DFT results

Calculations on Er on the Al site at the 180° domain boundary on the (11-20) plane in wurtzite AlN (armchair inversion domain boundary, charge state 0, one defect per 107 Å² of wall area) with r2SCAN+rVV10 yield a minimum Er bond length at the lowest-energy domain-wall site of 2.14 angstrom, a net Bader charge of Er at its preferred position at the wall of 1.90 e, a shortest bond length of Er in the energetically favored domain of 2.14 angstrom and a Bader charge of Er in its preferred domain of 1.89 e.